Computed values

cubic BaSnO3, neutral copper in an interstitial position, relative to the pure elements, supercell of 40 atoms
functional: DFT (r2SCAN)
remark: doubtful
defect formation enthalpy ΔH_f: 4.76 eV